Density: theory against experiment

Li2GeO3 (Cmc21): expt.: 3.5 g/cm³ (single crystal, 293 K, ultrasonic velocity); 3.53 g/cm³ (294 K); 3.49 g/cm³ (single crystal) | calculated: DFT-LDA 3.69 g/cm³; GGA-PBEsol 3.505 g/cm³; GGA-PBE 3.38 g/cm³; HSE06+D3 3.66 g/cm³; PBE0 3.51 g/cm³; r2SCAN0 3.59 g/cm³; r²SCAN 3.53 g/cm³; HSE 3.5 g/cm³
cubic SrMoO3: expt.: 6.12 g/cm³ (perovskite, from unit-cell volume); 6.127 g/cm³ (cubic perovskite, theoretical density) | calculated: r²SCAN 6.07 g/cm³; GGA-PBE 6.024 g/cm³; GGA-PBEsol 6.241 g/cm³
montebrasite (LiAl(PO4)(OH)): expt.: 3 g/cm³ (montebrasite, calculated from X-ray cell); 2.99 g/cm³ (montebrasite) | calculated: r2SCAN+rVV10 3.05 g/cm³; r²SCAN 3.02 g/cm³
C15 HfV2: expt.: 9.3 g/cm³ (Laves C15) | calculated: GGA-PBE 9.5 g/cm³; r²SCAN 9.611 g/cm³; GGA-PBEsol 9.91 g/cm³
ZnIn2Se4 (I-4): expt.: 5.443 g/cm³ (tetragonal, calculated from measured lattice constants) | calculated: GGA-PBEsol 5.477 g/cm³; optB86b-vdW 5.35 g/cm³; r2SCANh 5.3 g/cm³; GGA-PBE 5.105 g/cm³; HSE 5.22 g/cm³; r²SCAN 5.277 g/cm³; r2SCAN+rVV10 5.41 g/cm³; HSEsol 5.46 g/cm³
TiCr2AlC2 (P63/mmc): expt.: 5.04 g/cm³ (ceramic) | calculated: r²SCAN 5.04 g/cm³; GGA-PBEsol 5.3 g/cm³
H2CoO2 (P-3m1): expt.: 3.81 g/cm³ (β, C6 type) | calculated: HSE 3.71 g/cm³; rev-vdW-DF2 4 g/cm³; r²SCAN 3.86 g/cm³; r2SCAN+rVV10 4.058 g/cm³
La2Pd2O5 (P42/m): expt.: 7.555 g/cm³ (powder, X-ray) | calculated: GGA-PBE 7.35 g/cm³; r2SCANh 7.53 g/cm³; r²SCAN 7.48 g/cm³; r2SCAN+rVV10 7.57 g/cm³; HSE 7.54 g/cm³
riotintoite (Al(SO4)(OH)·3H2O): expt.: 2.11 g/cm³ (riotintoite, single crystal); 2.129 g/cm³ (riotintoite, single crystal, calculated from cell and empirical formula, X-ray) | calculated: r2SCAN+rVV10 2.23 g/cm³
Be4Si2O7(OH)2 (Cmc21): expt.: 2.6 g/cm³ (bertrandite); 2.61 g/cm³ (bertrandite); 2599 kg/m³, or 2.599 g/cm³ (bertrandite, 293 K) | calculated: r²SCAN 2.62 g/cm³; r2SCAN+rVV10 2.66 g/cm³
UO2 (Fm-3m): expt.: 10.96 g/cm³ (face-centred cubic); 10.95 g/cm³ (uraninite, synthetic); 10.97 g/cm³ (fcc cubic) | calculated: r2SCAN+U 10.86 g/cm³; HSE 11.03 g/cm³; r²SCAN 10.96 g/cm³
monoclinic NbTe2 (C2/m): expt.: 7.6 g/cm³ | calculated: GGA-PBE 7.098 g/cm³; PBE+D3(BJ) 7.697 g/cm³; r2SCAN+D4 7.15 g/cm³; vdW-DF3-opt2 7.4 g/cm³; r2SCAN+D3(BJ) 7.324 g/cm³; GGA-PBEsol 7.604 g/cm³; r²SCAN 6.97 g/cm³; r2SCAN+rVV10 7.23 g/cm³
diamond cubic Sn: expt.: 5770 kg/m³, or 5.77 g/cm³ (grey, 298 K); 5.75 g/cm³ (grey tin, 293 K) | calculated: r²SCAN 5.57 g/cm³; GGA-PBE 5.355 g/cm³; r2SCAN+rVV10 5.66 g/cm³; DFT-LDA 5.804 g/cm³; PBE+D3(BJ) 5.553 g/cm³; GGA-PBEsol 5.646 g/cm³
rhombohedral NaN3: expt.: 1.846 g/cm³ (F5_1, trigonal); 1.85 g/cm³ (298 K) | calculated: r2SCANh 1.88 g/cm³; HSE 1.81 g/cm³; HSE06+D3 1.91 g/cm³; GGA-PBEsol 1.853 g/cm³; r²SCAN 1.88 g/cm³; GGA-PBE 1.76 g/cm³; r2SCAN+rVV10 1.93 g/cm³
Pb3O4 (P42/mbc): expt.: 9.1 g/cm³ (298 K); 8.9 g/cm³ (minium, tetragonal) | calculated: HSE 8.61 g/cm³; GGA-PBEsol 8.748 g/cm³; r2SCANh 8.74 g/cm³; r2SCAN+rVV10 8.88 g/cm³; r²SCAN 8.67 g/cm³
KAuF4 (I4/mcm): expt.: 5.07 g/cm³ (KBrF4 type, powder, X-ray density) | calculated: GGA-PBE 4.642 g/cm³; r²SCAN 5.07 g/cm³; r2SCAN+rVV10 5.25 g/cm³; HSE 4.817 g/cm³; GGA-PBEsol 5.028 g/cm³